Calculated properties

compound, symmetry, case, theory, remark, result
single Br-for-Al substitution 2.2 Å under the mixed Al–Rh termination of RhAl(110), -, -, rev-vdW-DF2, this method missed its lab check on pure metals, "incorporation energy of Br in place of Al (Br supplied by gaseous HBr minus ½ H2, displaced atom going to crystalline Al) 5.27 eV; energy of segregation from the corresponding site 4.3 Å deep to this site (negative if favorable) -0.58 eV"
amorphous InGaZnO4 (cooled at 270 K/ps), -, "O atom (neighbours Zn at 1.91 Å (which has 4 O), Zn at 1.92 Å (5 O), In at 2.03 Å (5 O)), defect-free, quenched sample 3, 1 eV broadening, energy scale calibrated to ZnO's measured peak", LAK with a full core hole on r²SCAN geometries, not checked against measurements; a learned potential made the glass, "absolute height of the 1st of 4 peaks in the oxygen K-edge absorption spectrum 0.87 Mb; O K-edge absorption cross section at the 2nd of 4 peaks 0.76 Mb; maximum cross-section of the 3rd of 4 peaks in the O K-edge absorption spectrum 0.55 Mb; O K-edge NEXAFS peak height (absolute cross section, 4th of 4 peaks) 0.55 Mb"
Ta at the Σ11 (113) symmetric tilt grain boundary about [1-10] in bcc Mo, -, areal solute density 1/0.99 nm⁻², DFT (r2SCAN), not checked against measurements, energy change on moving the solute from a substitutional site in bulk Mo to its most stable site on either fracture surface 0.06 eV
bare C54-TiSi2(001), -, "tricarbonyl(cycloheptatriene)molybdenum adsorbed, 1.57 nm² cell", transition-state theory on r²SCAN+rVV10, "not checked against measurements; a lower, reacted state exists; includes a rearrangement of the surface; the adsorbed molecule has a nearly broken bond; the slab has a lower form", "Arrhenius parameter E_a of molecular desorption at 250 °C 3.20 eV; log10 of the pre-exponential for desorption of the adsorbed molecule without reaction, in s⁻¹, at 250 °C 20.1; log10 k_des (k_des in s⁻¹) for desorption of the intact molecule at 150 °C -18.0; log10 k_des (k_des in s⁻¹) for desorption of the intact molecule at 250 °C -10.7; log10 k_des (k_des in s⁻¹) for desorption of the intact molecule at 350 °C -5.8; log10 k_des (k_des in s⁻¹) for desorption of the intact molecule at 450 °C -2.2"
an O vacancy near the interface of amorphous Al2O3 on amorphous InGaZn4O7, -, "2.2 Å into the amorphous InGaZn4O7 from interface 1, at a site bonded to 4 Zn", hybrid DFT (HSE06), one site in one model; a lower structure may be missing; this method missed its lab check, effective correlation energy U_eff at charge state +1 -0.58 eV
isolated system of one neutral vanadium atom and one neutral rhodium atom, -, "head-on impact, CM-frame energies, lowest electronic state obtained", scalar-relativistic PBE0, not checked against measurements, apsis of the collision at 1 eV 1.559 Å; apsis of the collision at 3 eV 1.504 Å; apsis of the collision at 10 eV 1.385 Å; apsis of the collision at 30 eV 1.224 Å; apsis of the collision at 100 eV 1.005 Å; apsis of the collision at 300 eV 0.799 Å
InAs (space group F-43m) doped with 2.8×10²⁰ cm⁻³ Si occupying 1.56% of the In sublattice, -, "periodically repeated neutral impurity, at the pure host's r2SCAN+rVV10 lattice constants, SOC not included", DFT (r2SCAN), not checked against measurements; the Fermi level is uncertain; the sampled k-points may miss some valleys, E_F relative to the CB edge 1.201 eV
clean tungsten (110) surface, -, "tetrakis(dimethylamido)hafnium adsorbed on a full inhibitor layer of chlorotrimethylsilane (bound by SiMe3Cl → SiC3H9* + Cl*; 2.0 per nm²), less one molecule per cell,, slab cell with a surface area of 1.48 nm²", optB88-vdW//r²SCAN+rVV10, "not checked against measurements; the inhibitors move aside, over an unknown barrier", "energy of molecular adsorption, with negative values meaning bound -2.23 eV"
MgO, "Fm-3m, cubic", "point defect H_O, 1E20 defects/cc, defect charge +1, free-carrier scattering off", r²SCAN + T-matrix and Boltzmann transport, this method missed its lab check on dopants that give free carriers; the defect's scattering is probably a little low, κ_L reduction at 300 K 9.7 %; thermal resistivity increment ΔW (300 K) 2.0 m K/kW
gaseous VOBr2, -, name: dibromooxovanadium, CCSD(T)//ωB97X-D3(BJ), not checked against measurements, vertical electron affinity (VEA) 2.51 eV; EA_adiab 2.85 eV; first VDE of the corresponding monoanion 3.13 eV
4H-SiC, "P6_3mc, hexagonal", "point defect W_i, 4H phase, neutral defects at a density of 1×10^20 cm^-3, orientationally averaged", r²SCAN + T-matrix and Boltzmann transport, this method missed its lab check, lattice thermal conductivity κ_L at 300 K with the defect modeled as a massless force-constant perturbation 211 W/mK
ZrAl, Cmcm, 0.2 at.% excess Zr, PBEsol + dilute-defect thermodynamics, the same calculation in r2SCAN missed its lab check on diffusion in compounds; a lower path may exist, "effective activation energy for diffusion via Al vacancies along the b axis at 300 °C (formation + migration) 6.26 eV; apparent b-axis diffusion activation energy at 300 °C, Al antisite–vacancy complex mechanism, formation plus migration 7.35 eV; apparent b-axis diffusion activation energy at 300 °C, Zr antisite–vacancy complex mechanism, formation plus migration 3.27 eV; Q_eff for b-axis diffusion via divacancies at 300 °C, E_f + E_m 6.44 eV"